compound; space group; case; functional; average bond length from Pd to its 3 closest atoms [Å]; average bond length from Pt to its 3 closest atoms [Å]
PtPdB; P2/m; m/n superlattice, m = 2, n = 2; r²SCAN; 2.158; 2.123